Q: What does r2SCAN+U give for VAl7O12 (R3)?
A: The ρ is 4.11 g/cm^3 and the formation energy ΔEcp relative to the most competing phases is 20 meV/atom.

Task: estimate the DFT-r2SCAN result for AlAuHg2S4 (I-42m).
Answer: ρ 6.71 g/cm^3 and crystal binding energy relative to isolated atoms 2.91 eV atom⁻¹

Task: estimate the r2SCAN+rVV10 result for SnW5Ta11 (P4/nmm) (nonmagnetic calculation).
Answer: ρ 16.79 g/cm^3, crystal binding energy relative to isolated atoms 8.11 eV atom⁻¹ and density of states at the Fermi energy 0.94 per eV per atom

Experimentally, Ti5Si3 (P63/mcm) has a density of 4.32 g/cm³ (hexagonal, theoretical density).
Q: What does DFT-PBEsol give for Ti5Si3 (P63/mcm)?
A: The ρ is 4.47 g/cm^3, the formation energy ΔEcp relative to the most competing phases is -38 meV/atom and the density of states at the Fermi energy is 0.53 per eV per atom.

Task: estimate the r2SCAN+rVV10 result for CdMgSi2As4 (I-4).
Answer: ρ 4.38 g/cm^3, formation energy ΔEcp relative to the most competing phases -2 meV/atom and crystal binding energy relative to isolated atoms 3.43 eV atom⁻¹

Task: estimate the r2SCAN+D4 result for Ge3I4Br2 (P-3m1).
Answer: ρ 4.78 g/cm^3

Q: What does DFT-r2SCAN give for Ta2Sr2Rb3Cs2O8F3 (C2)?
A: The ρ is 4.32 g/cm^3, the formation energy ΔEcp relative to the most competing phases is 33 meV/atom and the crystal binding energy relative to isolated atoms is 5.34 eV atom⁻¹.

Task: estimate the DFT-r2SCAN result for Al3S4Cl (C2).
Answer: ρ 2.24 g/cm^3, formation energy ΔEcp relative to the most competing phases 58 meV/atom and crystal binding energy relative to isolated atoms 4.27 eV atom⁻¹

Q: What does r2SCAN+rVV10 give for Bi23GdTeSe29S6 (Cm)?
A: The ρ is 7.00 g/cm^3, the formation energy ΔEcp relative to the most competing phases is 99 meV/atom and the crystal binding energy relative to isolated atoms is 3.12 eV atom⁻¹.

Task: estimate the DFT-r2SCAN result for Zr2CN (R-3m).
Answer: ρ 6.88 g/cm^3, formation energy ΔEcp relative to the most competing phases 8 meV/atom, crystal binding energy relative to isolated atoms 7.47 eV atom⁻¹ and density of states at the Fermi energy 0.25 per eV per atom

Task: estimate the DFT-r2SCAN result for ZrCoAl5 (P4/mmm).
Answer: ρ 4.24 g/cm^3, formation energy ΔEcp relative to the most competing phases -6 meV/atom, crystal binding energy relative to isolated atoms 4.55 eV atom⁻¹ and density of states at the Fermi energy 0.29 per eV per atom

Task: estimate the DFT-r2SCAN result for La2As3S (P2_1/m).
Answer: ρ 5.94 g/cm^3, formation energy ΔEcp relative to the most competing phases 118 meV/atom, crystal binding energy relative to isolated atoms 4.69 eV atom⁻¹ and density of states at the Fermi energy 0.39 per eV per atom

Q: What does DFT-r2SCAN give for LaCoSi3 (C2/m)?
A: The ρ is 5.57 g/cm^3, the formation energy ΔEcp relative to the most competing phases is 39 meV/atom, the crystal binding energy relative to isolated atoms is 5.11 eV atom⁻¹ and the density of states at the Fermi energy is 0.31 per eV per atom.

Q: What does DFT-r2SCAN give for LaRh (P63/mmc)?
A: The ρ is 6.82 g/cm^3, the formation energy ΔEcp relative to the most competing phases is 429 meV/atom, the crystal binding energy relative to isolated atoms is 5.07 eV atom⁻¹ and the density of states at the Fermi energy is 0.10 per eV per atom.

Task: estimate the r2SCAN+rVV10 result for Sn2Rb4Te7 (C2/c).
Answer: ρ 4.46 g/cm^3, formation energy ΔEcp relative to the most competing phases 26 meV/atom and crystal binding energy relative to isolated atoms 2.90 eV atom⁻¹

Q: What does DFT-PBEsol give for BiTi3 (I4/mmm)?
A: The ρ is 8.04 g/cm^3, the formation energy ΔEcp relative to the most competing phases is 79 meV/atom and the density of states at the Fermi energy is 1.29 per eV per atom.